First-principles data

- LiYS2 (P-3m1, no. 164): DFT-PBEsol K0 48 GPa
- Co3PtN (Pm-3m): MACE-MPA-0 (machine-learned potential) K0 243 GPa
- LaPdZn2 (R3m): SevenNet-l3i5 (machine-learned potential) K0 69 GPa
- Ag2Zn2In2Se5S (P1, no. 1): DFT-PBEsol (remark: doubtful: it relaxed to a cell whose proportions differ from the given one's by over 8%) K0 58 GPa
- CsMg2Cl5 (C2): DFT-PBEsol K0 6 GPa
- ScGaAu2O6 (P2/m, no. 10): DFT-PBEsol K0 160 GPa
- VIn3O4Cl4 (Fmm2): HSE06+D3(BJ) K0 42 GPa
- Cs2MgI4 (I4/mmm): DFT-PBEsol K0 13 GPa
- WMoPt2 (P4/mmm, no. 123): PET-OMAD-S (machine-learned potential) K0 294 GPa
- MgNiCu (Imma): DFT-PBEsol K0 122 GPa
- KCu3S2 (P-3m1, no. 164): DFT-PBEsol K0 20 GPa
- GeSi8C (R3m, no. 160): DFT-PBEsol K0 96 GPa